Computed values

| crystal | system | theory | remark | in-plane surface stress τ in the direction of the 6.08 Å cell vector (positive in tension) [N/m] | surface stress perpendicular to the 6.08 Å cell edge (tensile positive) [N/m] | magnitude of the shear component of the surface stress along the 6.08 Å axis [N/m] |
|---|---|---|---|---|---|---|
| unsupported (001) thin film of β-phase (C2/m) Ga₂O₃ with a thickness of 6 cation layers | 1 oxygen each replaced by 2 chlorine on each side per 37 Å² cell, 2×1 in-plane supercell, Miller indices from a 12.2×3.0×5.8 Å cell | r2SCAN+rVV10 | not checked against measurements | 0.35 | 1.18 | 1.47 |